- La4Y2O9 (lanthanum yttrium oxide) in P-3m1: DFT-PBEsol Debye temperature from elastic constants 339.1 K
- GeNb3C3Sn in Amm2: DFT-PBEsol Debye temperature from elastic constants 278.5 K